Simulation summary

Within DFT-PBEsol, a 2D sheet of Pb2SSe (remark: doubtful) is found to have a hole mass (harmonic mean over directions) of 0.155 m_e.
Within DFT (r2SCAN), strontium hexafluorotitanate [Fm-3m] (remark: doubtful) is found to have a hole mass (harmonic mean over directions) of 6.456 m_e.
Mg4Zn2S3Te3 [P3m1] (3 GPa) was studied in DFT-PBEsol, where its hole mass (harmonic mean over directions) equals 0.357 m_e.
Within DFT (r2SCAN), tetragonal zircon BVO [I41/amd] (under biaxial strain of +1.6% in the (100) plane, other dimensions fixed) is found to have a hole mass (harmonic mean over directions) of 0.876 m_e, an energy relative to the unstrained cell of 6.708 meV/atom and a mean in-plane stress, positive in tension of 4.846 GPa.
Ba4Al6O12Te [I-43m] (lattice parameters set to Sr4Al6O12Te values) was studied in rMS-RPBEl (remark: doubtful), where its hole mass (harmonic mean over directions) equals 2.357 m_e.
In2Si2O7 [Fd-3m] (at 10 GPa) was studied in SCAN+rVV10, where its hole mass (harmonic mean over directions) equals 1.560 m_e.
Mg2Ta2O7 [Fd-3m] was studied in DFT-PBEsol (remark: doubtful), where its hole mass (harmonic mean over directions) equals 1.340 m_e.
BiGa2AlN4 [Aem2] was studied in r2SCAN-L, where its hole mass (harmonic mean over directions) equals 1.407 m_e.
Within mBJ, GaAl4N5 [I4/m] (remark: doubtful) is found to have a hole mass (harmonic mean over directions) of 0.847 m_e.
Within DFT (LDA), In3Sc2N5 [C2/m] (+1% axial strain in the [001] direction) is found to have a hole mass (harmonic mean over directions) of 0.449 m_e.
Within DFT (r2SCAN), beta-cristobalite silica [I-42d] (biaxially strained by -2.4% in the (100) plane) (remark: doubtful: two programs disagree under PBEsol) is found to have a hole mass (harmonic mean over directions) of 4.330 m_e.
Within LAK, R-niobium(V) oxide (biaxially strained by -1% in the (010) plane) is found to have a hole mass (harmonic mean over directions) of 1.937 m_e.
Within DFT-PBEsol, LuCuMgAs2 [P3m1] (remark: doubtful: the gap is so narrow that the bands may be inverted) is found to have a hole mass (harmonic mean over directions) of 0.184 m_e.
Within DFT (LDA), Li3TaO4 [Pmn21] (at 5 GPa) is found to have a hole mass (harmonic mean over directions) of 2.093 m_e.
Within hybrid DFT (HSE06), HfGeN2O [Cc] (remark: doubtful) is found to have a hole mass (harmonic mean over directions) of 2.778 m_e.
Mg2TeO5 [C2/c] was studied in DFT (r2SCAN) (remark: doubtful), where its hole mass (harmonic mean over directions) equals 3.091 m_e.
C5H3BrN2O2 [P1] (4 GPa) was studied in optB88-vdW, where its hole mass (harmonic mean over directions) equals 1.505 m_e.
Within LDA+U, Cs2CuRhF6 [Fm-3m] is found to have a hole mass (harmonic mean over directions) of 4.431 m_e.
Within r2SCAN+D3(BJ), Ag6AsPS6 [R3] (0.5 GPa) is found to have a hole mass (harmonic mean over directions) of 0.499 m_e.
CdBi2O4 [C2/m] was studied in r2SCAN+rVV10, where its hole mass (harmonic mean over directions) equals 1.033 m_e.
C10H10Cl2CdN6O2 [P-1] (biaxially strained by -1.2% in the (001) plane) was studied in r2SCAN+D3(BJ) (remark: doubtful), where its hole mass (harmonic mean over directions) equals 2.205 m_e.
Within DFT (r2SCAN), CsGeS3 [P-1] (remark: doubtful) is found to have a hole mass (harmonic mean over directions) of 2.250 m_e.
Ba2PbTiO6 [Fm-3m] was studied in vdW-DF-C09, where its hole mass (harmonic mean over directions) equals 1.203 m_e.
Within DFT (r2SCAN), K3SbO4 [P-43n] (-4.5% biaxial strain in the (001) plane, other dimensions held) (remark: doubtful) is found to have a hole mass (harmonic mean over directions) of 4.556 m_e.